Calculated properties

Task: estimate the HSE06 result for N on O's site next to a vacancy of In in bixbyite In2O3 in Ia-3 (charge 0, spin 1, on the In site with 6 O at a mean 2.19 Å, about C1 symmetry, nucleus: In with 5 O at 2.10 to 2.20 Å and 1 N at 2.54 Å, 2.54 Å from the atom with the most spin).
Answer: CQ(¹¹⁵In) 272 MHz, quadrupole asymmetry parameter 0.22, site spin magnetisation (Voronoi-cell integration) 0.028 electrons, PAW-sphere s spin population of the atom 0.003 electrons, PAW-sphere p spin population of the atom 0.011 electrons and d-projected spin magnetization within the atom's PAW sphere 0.008 electrons